First-principles data

## Al₃As₄B₂Sb [Cm]
PBEsol results
mean distance between the boron site and the 4 closest atoms: 2.232 Å

## BAl3As4 [Pm]
PBE results
mean distance between the boron site and the 4 closest atoms: 2.200 Å

## AsB₃P₂ [Cm]
r2SCAN results
mean distance between the boron site and the 4 closest atoms: 1.999 Å

## Al₂B₂N₃P [Pm]
PBEsol results
mean distance between the boron site and the 4 closest atoms: 1.783 Å

## AsB₆P₃Sb₂ [Pm]
PBEsol results
mean distance between the boron site and the 4 closest atoms: 2.086 Å

## BGaIn₄N₆ [Cm]
r2SCAN results
mean distance between the boron site and the 4 closest atoms: 1.626 Å

## InBAsSb [Pm]
r2SCAN results
mean distance between the boron site and the 4 closest atoms: 2.185 Å

## B₄InSb₅ [Cm]
PBEsol results
mean distance between the boron site and the 4 closest atoms: 2.293 Å

## ordered In₀.₅Al₀.₅B₂Sb₃ [Cm]
PBE results
mean distance between the boron site and the 4 closest atoms: 2.378 Å

## InBAl2As4 [Pm]
LDA results
mean distance between the boron site and the 4 closest atoms: 2.157 Å

## AlBN₂ [Cm]
PBE results
mean distance between the boron site and the 4 closest atoms: 1.662 Å

## AsB₂Ga₂Sb₃ [Pm]
r2SCAN results
mean distance between the boron site and the 4 closest atoms: 2.351 Å

## B₃Ga₃In₂N₈ [Pm]
r2SCAN results
mean distance between the boron site and the 4 closest atoms: 1.700 Å